Calculated properties

crystal & space group & case & method & frequency of the lowest Γ-point optical mode (negative values denote imaginary frequencies) [cm^-1] \\
\hline
V$_{2}$CuGa & No. 47 & - & r²SCAN & 136.5 \\
Lu$_{4}$SnC$_{2}$Sb & No. 187 & - & HSEsol & 43.34 \\
ordered Hg$_{0.75}$Zn$_{0.25}$S$_{0.75}$Se$_{0.25}$ & No. 156 & - & r²SCAN & 14.79 \\
Mo3Ir & Pm-3n & at 5 GPa & MACE-MPA-0 (machine-learned potential) & 14.42 \\